Computed values

Calculations on an individual Nb atom on an uncovered NiAl(110) substrate (non-reacted adsorption configuration) with r2SCAN+rVV10 (remark: this method missed its lab check) yield an adsorption energy relative to the isolated gas-phase atom (positive = exothermic) of 4.30 eV.